DFT results

compound  space group  system  theory  calculated lowest direct band-gap energy E_dir [eV]  measured
NaAg3TiSe4 (sodium silver titanium selenide)  No. 215  -  evGW0@r2SCAN  2.731  -
CdPb2SeTe2  No. 119  -  HSE06  1.492  -
Y2InCu3O6 (yttrium indium copper oxide)  No. 12  pressurized to 8 GPa  DD-RSH-CAM+SOC  4.278  -
cubic Cs2AgBiCl6  -  -2.4% equibiaxial strain in (001)  HSE06  3.747  -
KCuS  P63/mmc  -  DD-r2SCANH  1.634  -
B1 CdS  -  -  MS-B86bl  2.011  CdS (P63mc): band gap = 2.4 eV (bulk)
ZnGaAlSeTe3  No. 1  -  r2SCAN  2.049  -
Ca2BiCl (calcium bismuth chloride)  No. 166  -  MS0  0.757  -